Computed values

r2SCAN run on CsRb2BiF6 (R3), -0.5% biaxial strain in the (0001) plane finished: lowest zone-center optical phonon frequency (negative if imaginary) = 62.15 cm⁻¹, average electronic part of the relative permittivity = 2.177, orientationally averaged refractive index in the long-wavelength limit = 1.476, ne − no = -0.016